Formula  System  Method  Length of the new N-Al bond in the product [Å]  Length of the new H-Al bond in the product [Å]
clean AlN(0001)-(2×2) surface with Al adatoms  reaction NH3(g) → NH2* + H* (dissociative adsorption; NH2 goes to the Al rest atom and H to the Al adatom) at an adatom and the nearest rest atom (bare Al and bare Al), 1.00 nm² surface cell  r2SCAN+rVV10  1.81  1.76